{"formula": "HfBr2Cl", "sg": "Amm2", "xc": "HSEsol", "V/N [Å^3/atom]": 32.0}
{"formula": "CsCr5Te4Se4", "sg": "C2/m", "xc": "DFT-r2SCAN", "highest magnetic moment on any atom [Bohr magnetons]": 3.04, "magnetization [T]": 0.49, "spin polarization ratio at the Fermi energy (absolute value) [%]": 99, "E(lowest non-FM order) − E(FM) [meV per magnetic atom]": 12}